Computed values

| Crystal | Symmetry | System | Method | Result |
|---|---|---|---|---|
| C3CrTa2 | P-3m1 | - | PBEsol | near-Fermi-level density of states (DOS, window half-width ≈ 0.2 eV) 0.394 states/eV per atom; DOS spin polarization near EF 21.84 %; largest atomic spin magnetic moment 1.737 μ_B |
| Cu3Pt | P4/mmm | - | r2SCAN | near-Fermi-level density of states (DOS, window half-width ≈ 0.2 eV) 0.313 states/eV per atom; Fermi velocity averaged over the Fermi surface 8.594 10⁵ m/s |
| SrPbRu2O6 | Amm2 | +1.6% biaxial strain in the (001) plane | PBE | near-Fermi-level density of states (DOS, window half-width ≈ 0.2 eV) 0.532 states/eV per atom |
| ReS3TeW | P3m1 | - | PBE | near-Fermi-level density of states (DOS, window half-width ≈ 0.2 eV) 0.475 states/eV per atom; largest atomic spin magnetic moment 0.000 μ_B; DOS spin polarization near EF 6.75 % |